According to r2SCAN+rVV10, Ge7N10Sr (Pc, #7) has an enthalpy of formation of -0.31 eV per atom.
According to HSE06, α-Dy2S3 (remark: 4f levels left out) has a computed band-gap energy of 1.48 eV. In experiments on it, the band gap is 1.77 eV (orthorhombic).
At the r2SCAN level, Co8CuZr3 (R-3m, #166) (remark: the magnetic order is undecided) shows a largest site-resolved magnetic moment of 1.62 μB, a net magnetization of 0.00 T, an absolute DOS spin polarization at E_F of 0.00 % and a lowest energy among non-FM spin configurations, referenced to FM of -1 meV per magnetic atom.
According to r2SCAN, Cd2V2O7 (P-1) has an enthalpy of formation of -2.17 eV per atom.
At the a hydrogen-like model (on r2SCAN's band mass) level, a gallium dopant on a silicon site in Ag2CdS3SiTe (Cm, #8) (remark: a hydrogen-like estimate) shows an acceptor level position above E_v of 0.11 eV and an ionisation energy of the defect's deepest level with respect to the closer band edge of 0.11 eV.
According to HSE06, Na2ZnPtO4 (P2/c) has a mean atomic volume of 11.0 A^3/atom.
At the PBEsol level, BiNbTi2 (P42/mmc, #131) shows a volumetric mass density of 9.04 g/cm3, an energy above the convex hull of competing phases of 71 meV/atom and a density of states at the Fermi level of 1.71 per eV per atom.
At the r2SCAN level, chalcopyrite CdP2Sn (I-42d, #122) shows an enthalpy of formation of -0.18 eV per atom. When it is measured, the formation enthalpy is -89.8 kJ/mol.
At the r2SCAN level, CrV2O5 (C2/c) shows an enthalpy of formation of -2.59 eV per atom.
At the r2SCAN level, MgRuSb (P4/nmm, #129) shows a volumetric mass density of 7.00 g/cm3, an energy above the convex hull of competing phases of -29 meV/atom, a cohesive energy E_c of 3.88 eV per atom and a density of states at the Fermi level of 0.61 per eV per atom.
According to derived from a search for surface states (r2SCAN), M'-fergusonite HoO4Ta (remark: 4f levels left out) has a fraction of the bulk semilocal band gap retained at the surface of 100 %.
According to r2SCAN, Ca3NPd (Pnma, #62) has an enthalpy of formation of -0.76 eV per atom.
According to r2SCAN, Ga20NbO48Sc11 (F222, #22) has an incompressibility of 183 GPa.
At the r2SCAN level, LaNi2Si (Cmcm, #63) (slab: large) shows an O adsorption energy (r2SCAN) of -2.09 eV.
According to r2SCAN, the (211) face of Ba8HfO24Ti7 (I4mm, #107) (remark: may be polar) has a surface energy of 1.34 J m⁻².
According to DD-r2SCANH with spin-orbit coupling, monoclinic Ag2CO3 has a computed band-gap energy of 2.75 eV. In the lab, it shows a band gap of 2.5 eV (monoclinic).